Computed values

| formula | symmetry | case | theory | remark | ΔE_sub [eV] |
|---|---|---|---|---|---|
| zircon lutetium orthovanadate | - | erbium atom occupying a lutetium lattice site, substitution level 1/6 | GGA-PBEsol | - | 0.47 |
| B8 magnesium telluride | - | phosphorus atom occupying a tellurium lattice site, substitution level 1/24 | r2SCAN meta-GGA | - | 1.78 |
| ordered HfS1.5Te0.5 | - | arsenic atom occupying a tellurium lattice site in a sheet, substitution level 1/6 | r²SCAN+SOC | doubtful: it includes the strain energy of another functional's geometry | 1.15 |
| TiPdSi | Pnma | Nb substituting for Ti, 1 in 8 | AM05 | doubtful: it includes the strain energy of another functional's geometry | 0.43 |
| RhCs3F6 | #148 | rubidium atom occupying a cesium lattice site (site 1 of 2), substitution level 1/9 | r2SCAN meta-GGA | - | -0.20 |
| chalcopyrite ZnSnAs2 | I-42d | Mo substituting for Sn, 1 in 8 | DFT-LDA | doubtful: it includes the strain energy of another functional's geometry | 2.24 |
| zirconium monosulfide | #129 | tungsten atom occupying a zirconium lattice site, substitution level 1/16 | GGA-PBEsol | - | 3.60 |
| Cu3Au-type Cu3Pt | - | bismuth atom occupying a platinum lattice site, substitution level 1/8 | HSE06 hybrid DFT | - | 1.05 |